Computed values

compound & system & functional & remark & result \\
\hline
Si₀.₅Ge₀.₅ grown pseudomorphically on Si(001) & Ge atom (bonded to 3 Si at 2.40 to 2.67 Å and 1 Ge at 2.52 Å; 2.1 Å from the defect's centre; 6.0 Å into the Si0.5Ge0.5 from the interface) at a Ge vacancy (charge -2; 4.9 Å into the Si0.5Ge0.5 from the interface) in a stack & PBEsol ΔSCF on HSE06 geometries & atoms' shifts narrowly missed their lab check; one small model of the interface & shift in the germanium 2p core-electron binding energy from its mean inside the pristine Si₀.₅Ge₀.₅ -0.78 eV; initial-state contribution to the Ge 2p core-level shift relative to the mean line position inside defect-free Si₀.₅Ge₀.₅ -0.65 eV; ΔEB(Ge 2p), final-state component, referred to the average line inside the Si₀.₅Ge₀.₅ in the defect-free structure -0.13 eV \\
sapphire (Al₂O₃) & nearest-neighbor Zr_Al–Ge_Al pair, charge 0, atom: Ge with 3 O at 1.87 Å, part of the defect & r2SCAN ΔSCF & such values missed their lab check & Ge 2p XPS chemical shift vs. Ge on the Al site (q = +1) -2.24 eV; initial-state component of the Ge 2p XPS chemical shift, referenced to germanium substituting for aluminum in the +1 charge state -1.87 eV; final-state contribution to the Ge 2p core-level shift relative to Ge on the Al site in charge state +1 -0.37 eV \\